Simulation summary

cubic TiMoCo₄ (space group F-43m) by LDA (VWN) → density of states N(E) averaged over approximately EF ± 0.2 eV 1.736 states/eV per atom, largest local magnetic moment (spin contribution) 0.000 μ_B
orthorhombic Ta₂W₃Re (space group Cmm2) by MACE-MPA-0 (machine-learned potential) → atomic volume 16.6 Å^3/atom
rhombohedral GaBAs₂ (space group R3m) by GGA-PBEsol → calculated direct band gap 0.339 eV
rhombohedral CoCu (space group R-3m), -0.75% uniaxial strain along [11-20] by MACE-MPA-0 (machine-learned potential) → strain-induced change in total energy 0.465 meV per atom, σ (uniaxial, tension positive) -1.763 GPa